Computed values

Compound, Space group, Functional, Density of states within about 0.4 eV of the Fermi energy [states/eV per atom], max. Γ phonon freq. (computed cell) [cm^-1], ΔH_mix relative to ZrZnAl₂ (P4/mmm) and ZrZnIn₂ (P4/mmm) [meV per atom]
InAlZnZr, No. 47, DFT-PBEsol, 0.272, 316.3, 21.79